compound	symmetry	system	theory	remark	segregation energy per Al atom from the bulk to the relaxed fracture surface (negative for an embrittler) [eV]	relative change in relaxed cleavage energy compared with the pristine crystal [%]
Ru	P63/mmc	cleavage through a sheet of Al on Ru sites in the (0001) plane, 5.26 Al per nm² or 1 per 3 primitive cells of the plane, neutral cell, cut between atomic planes 2.13 Å apart	PBEsol on rescaled r2SCAN geometries	the same calculation in r2SCAN missed its lab check	-1.13	-15.8